Calculated properties

CCSD(T)//ωB97X-D3(BJ) gives the gas-phase EI fragmentation pathway CF2ICF2I + e⁻ → CF2ICFI + F⁺ + 2e⁻ (parent molecule: tetrafluoro-1,2-diiodoethane) a thermochemical threshold energy at 0 K of 22.12 eV.